Calculations on MoNi4Pd [F-43m, no. 216] with r2SCAN + spin-orbit coupling yield a μ₀M_spin of 0.19 T. Calculations on K8O3Br2 [C2/m, no. 12] with r2SCAN+rVV10 yield a formation energy from the elements of -1.4 eV per atom. With r2SCAN+U, we obtain for Ca2LaMoO6 [P21/c, no. 14] a G of 56.5 GPa, an elastic modulus of 149 GPa, a ν of 0.31, a calculated density of 4.95 g/cm³, a bulk modulus under hydrostatic loading of 133 GPa and an elastic anisotropy (universal index) of 0.27. With r2SCAN+U, we obtain for Rb4U3NbO12 [Im-3m, no. 229] a net spin moment of 0.0 μB per atom.